Calculated properties

According to r²SCAN, Cu2Sb-type MnFeAs has a Drude plasma frequency of 2.52 eV, an rms electron group velocity at E_F of 3.20 ×10⁵ m/s, a λ × ρ_0 of 30.2 ×10⁻¹⁶ Ω m², an ω_p,min of 1.58 eV, a largest principal plasma frequency of 2.87 eV and a resistivity–mean free path product along the best axis of 25.9 ×10⁻¹⁶ Ω m².

According to r2SCAN+rVV10 shifted to the HSE06 gap, Rb2GdTbTe4 [P-3m1, no. 164] has a zero-frequency electronic refractive index of 2.49, an ε_inf of 6.19, a real part of the complex refractive index at 589 nm of 2.82, an optical anisotropy Δn in the long-wavelength limit of 0.148, a Δn at 589 nm of 0.301 and a photon energy at which the direct absorption coefficient reaches 1 μm⁻¹ of 2.50 eV.

According to r²SCAN, SrCoGe2 [Cmcm, no. 63] has a Drude plasma frequency of 3.33 eV, an rms electron group velocity at E_F of 4.17 ×10⁵ m/s, a λ × ρ_0 of 20.0 ×10⁻¹⁶ Ω m², an ω_p,min of 1.76 eV, a largest principal plasma frequency of 4.50 eV and a resistivity–mean free path product along the best axis of 11.5 ×10⁻¹⁶ Ω m².

At the r2SCAN+rVV10 level, GeTaTe4 [Cmc2_1, no. 36] shows a main component V_zz of the EFG tensor at Ge of -10.7 ×10²¹ V/m², a η of the EFG at Ge of 0.47, an absolute value of the nuclear quadrupole coupling constant of germanium of 50.9 MHz, a highest nuclear quadrupole resonance frequency of germanium of 8.33 MHz, a main component V_zz of the EFG tensor at Ta of -8.66 ×10²¹ V/m² and a η of the EFG at Ta of 0.05.

At the r²SCAN level, PrPdP [P6_3/mmc, no. 194] shows a Drude plasma frequency of 2.73 eV, an rms electron group velocity at E_F of 4.58 ×10⁵ m/s, a λ × ρ_0 of 34.8 ×10⁻¹⁶ Ω m², an ω_p,min of 1.47 eV, a largest principal plasma frequency of 3.17 eV and a resistivity–mean free path product along the best axis of 27.2 ×10⁻¹⁶ Ω m².

At the r²SCAN level, NiPd9Zn2 [P4/mmm, no. 123] shows a Fermi-level DOS projected onto Ni 3d orbitals (per eV per Ni atom) of 1.68, a Fermi-level DOS projected onto Pd 4d orbitals (per eV per Pd atom) of 1.06 and a Fermi-level DOS projected onto Zn 3d orbitals (per eV per Zn atom) of 0.009.

According to r2SCAN+rVV10, the 121Sb Mössbauer spectrum of CsMgSbTe3 [P21/m] has a Sb Mössbauer shift δ (w.r.t. InSb) of -6.81 mm/s, a Sb quadrupole interaction eQV_zz of 3.24 mm/s, a main component V_zz of the EFG tensor at Sb of -7.39 ×10²¹ V/m² and a η of the EFG at Sb of 0.11.

At the r2SCAN+rVV10 level, FrYCdS3 [Cmcm, no. 63] shows a nearest-neighbour Cd–S distance of 2.48 angstrom, a nearest-neighbour Y–S distance of 2.78 angstrom and a nearest-neighbour Fr–S distance of 3.56 angstrom.

According to r2SCAN shifted to the HSE06 gap, Na2PuF8 [I4/mmm] has a calculated optical absorption onset relative to E_g of 0.10 eV, a photon energy at which the direct absorption coefficient reaches 10 μm⁻¹ of 3.54 eV, an absorption coefficient at 589 nm from direct transitions of 0.00 per μm and an ideal PCE at 0.5 μm absorber thickness (direct transitions only) of 4.8 %.

At the r²SCAN level, Y3PdAg2In3 [P-62m, no. 189] shows an absorption cross section per particle volume (C_abs/V) for a small sphere immersed in water, 400 to 700 nm of 17 μm²/μm³ and an absorption cross section per particle volume (C_abs/V) for a small sphere immersed in water, 700 to 1350 nm of 5.9 μm²/μm³.

At the r²SCAN level, Rb2ScPuO6 [Fm-3m, no. 225] shows a nearest-neighbour Pu–O distance of 2.02 angstrom, a nearest-neighbour Sc–O distance of 2.15 angstrom and a nearest-neighbour Rb–O distance of 2.95 angstrom.

At the r²SCAN level, Rh2MoIn [P4/mmm, no. 123] shows a Rh 4d orbital occupancy per atom of 8.3, an E_F-referenced center of mass of the occupied Rh 4d partial DOS of -2.92 eV, a Mo 4d orbital occupancy per atom of 5.0, an E_F-referenced center of mass of the occupied Mo 4d partial DOS of -2.85 eV, an In 5s orbital occupancy per atom of 1.0 and an E_F-referenced center of mass of the occupied In 5s partial DOS of -6.93 eV.

According to r²SCAN, Ba4CuZn2Si20 [Ama2, no. 40] has an E_f of -0.27 eV atom⁻¹.

At the r2SCAN shifted to the HSE06 gap level, Na2Hg(CO3)2 [R-3, no. 148] shows a zero-frequency electronic refractive index of 1.73, an ε_inf of 2.98, a real part of the complex refractive index at 589 nm of 1.76, an optical anisotropy Δn in the long-wavelength limit of 0.178, a Δn at 589 nm of 0.195 and an Abbe number of 29.

According to r2SCAN+rVV10 shifted to the HSE06 gap, K2PbPuCl8 [Pmmm] has a zero-frequency electronic refractive index of 1.96, an ε_inf of 3.83, a real part of the complex refractive index at 589 nm of 2.11, an optical anisotropy Δn in the long-wavelength limit of 0.076, a Δn at 589 nm of 0.068 and a photon energy at which the direct absorption coefficient reaches 1 μm⁻¹ of 1.62 eV.

According to r²SCAN, Mg2ZnGa [P4/mmm, no. 123] has a Drude plasma frequency of 8.97 eV, an rms electron group velocity at E_F of 13.0 ×10⁵ m/s, a λ × ρ_0 of 8.31 ×10⁻¹⁶ Ω m², an ω_p,min of 8.83 eV, a largest principal plasma frequency of 9.25 eV and a resistivity–mean free path product along the best axis of 7.71 ×10⁻¹⁶ Ω m².

At the r²SCAN level, Mg2RhPt [Fm-3m, no. 225] shows an average Bader volume per Mg atom of 5.0 Å³, an average Bader volume per Rh atom of 22.8 Å³ and an average Bader volume per Pt atom of 27.0 Å³.

At the r2SCAN+rVV10 level, ordered CdSnAs0.5P1.5 [C2, no. 5] shows a pressure coefficient of the band gap dE_g/dP of 72.5 meV/GPa, a calculated slope of E_g versus the natural logarithm of volume of -4.71 eV, a calculated hydrostatic deformation potential of the lowest direct gap (dE/d ln V) of -4.71 eV and a bulk modulus of 64.9 GPa.

According to r²SCAN, Cu3Au2Al [Cmmm, no. 65] has a nearest-neighbour Cu–Al distance of 2.58 angstrom and a nearest-neighbour Cu–Au distance of 2.65 angstrom.

According to r²SCAN, PtGe4 [Ccce, no. 68] has a cell volume per atom of 17.8 Å3/atom.

According to r²SCAN, MoCo2Zn2 [Cmmm, no. 65] has a Fermi-level DOS projected onto Mo 4d orbitals (per eV per Mo atom) of 0.59, a Fermi-level DOS projected onto Co 3d orbitals (per eV per Co atom) of 0.59 and a Fermi-level DOS projected onto Zn 3d orbitals (per eV per Zn atom) of 0.009.

According to r²SCAN, LiInAs2O7 [C2, no. 5] has an effective mass of holes along c* of 2.8 m_e, a hole effective mass along the b axis of 3.3 m_e and a hole effective mass along [100] of 19 m_e.

At the r²SCAN level, Ca5Rh2 [C2/c, no. 15] shows a Drude plasma frequency of 2.49 eV, an rms electron group velocity at E_F of 3.66 ×10⁵ m/s, a λ × ρ_0 of 30.7 ×10⁻¹⁶ Ω m², an ω_p,min of 2.14 eV, a largest principal plasma frequency of 2.91 eV and a resistivity–mean free path product along the best axis of 23.3 ×10⁻¹⁶ Ω m².

According to r2SCAN+rVV10 shifted to the HSE06 gap, RbHg2TcBr8 [P-1, no. 2] has a zero-frequency electronic refractive index of 2.28, an ε_inf of 5.20, a real part of the complex refractive index at 589 nm of 2.07, an optical anisotropy Δn in the long-wavelength limit of 0.502, a Δn at 589 nm of 1.133 and a photon energy at which the direct absorption coefficient reaches 1 μm⁻¹ of 1.65 eV.